DFT results

1. aluminum nitride, C replacing Al, neutral, 1 unpaired electron, C relaxed off the site, 1e20 defects/cm³: r2SCAN + T-matrix and Boltzmann transport (remark: this method missed its lab check; leaves out scattering by the defect's spin or reorientation) mean phonon-defect scattering rate at 2 THz (mass perturbation only) 0.033 ns⁻¹, mean phonon-defect scattering rate at 3 THz (mass perturbation only) 0.16 ns⁻¹, mean phonon-defect scattering rate at 4 THz (mass perturbation only) 0.51 ns⁻¹, mean phonon-defect scattering rate at 6 THz (mass perturbation only) 2.7 ns⁻¹, mean phonon-defect scattering rate at 8 THz (mass perturbation only) 15 ns⁻¹, mean phonon-defect scattering rate at 12 THz (mass perturbation only) 57 ns⁻¹
2. the Rh vacancy on Si-terminated B20 RhSi(110), ideal cut, lowest-energy termination: RPBE (remark: not checked against measurements) effective formation energy (stoichiometric bulk reference, 300 °C) 0.65 eV
3. titanium disilicide (Fddd), free-standing 0.44 nm diameter [010] nanowire, with a the shortest axis and c the longest, 9 atoms per repeat, as Ti3Si6, 300 K, current along the wire: RPBE on rescaled r2SCAN geometries (remark: not checked against measurements; partly reconstructed from the ideal cut) ballistic conductance at E − EF = -0.2 eV 0.280 G₀, ballistic conductance at E − EF = -0.1 eV 0.0078 G₀, ballistic conductance at E − EF = +0.1 eV 0.0168 G₀, ballistic conductance at E − EF = +0.2 eV 0.459 G₀
4. oxygen vacancy in 1:4:1 amorphous In-Ga-Zn oxide (In:Ga:Zn cation ratio), 174-atom sample no. 6, Fermi level at the conduction band minimum, against ½O2: HISS (remark: a learned potential made the glass; not checked against measurements; the highest saddle's energy is only estimated) ΔEf(min) + ΔEm(long-range) for charge state +2 6.25 eV